We ran PET-OMAD-S (machine-learned potential) on the point defect Pt_Pd (next to 6 Au and 6 Pd) in intermetallic Pd₅Au₆ in C2/m (sublattice concentration 1/15) and found that its energy of substitution is 0.1 eV.
When In substituting for Ga in La2Ni2Ga in C2/c (1 in 6) is calculated with r²SCAN+SOC (remark: doubtful: it includes the strain energy of another functional's geometry), the energy of substitution is 0.3 eV.
We ran MS-B86bl on the point defect C_N in zirconium titanium nitride (ZrTiN) in Pmmn (sublattice concentration 1/8) (remark: doubtful: it includes the strain energy of another functional's geometry) and found that its energy of substitution is 1.4 eV.
We ran hybrid DFT (HSE06) on the point defect Na_Pt in intermetallic Pt₂Al₃ in P3̄m1 (sublattice concentration 1/18) (remark: doubtful) and found that its energy of substitution is 4.5 eV.
When the point defect Na_Nb in lithium niobite (NbLiO₂) (sublattice concentration 1/8) is calculated with DFT (r2SCAN), the energy of substitution is 3.2 eV.
When Zn substituting for Sn (site 1 of 2) in CrPd12Sn3 in P4/mmm (1 in 6) is calculated with SevenNet-0 (machine-learned potential), the energy of substitution is 0.6 eV.
When Nb substituting for Hf in HfIrCu4 in F-43m (1 in 4) is calculated with PET-OMAD-S (machine-learned potential), the energy of substitution is 0.8 eV.
When the point defect Br_S (site 3 of 3) in ordered InSbS₁.₅Te₁.₅ in R3m (sublattice concentration 1/12) is calculated with rVV10, the energy of substitution is -0.3 eV.